According to transition-state theory on r2SCAN+rVV10, a lone O adatom on W-terminated WC(0001) with nothing else adsorbed (remark: this method missed its lab check on barriers) has a rate per path of hopping in the easiest direction (25 °C) of 2.5e-05 s⁻¹, a rate per path of hopping in the easiest direction (100 °C) of 0.087 s⁻¹, a rate per path of hopping in the easiest direction (250 °C) of 980 s⁻¹ and a rate per path of hopping in the easiest direction (400 °C) of 170000 s⁻¹.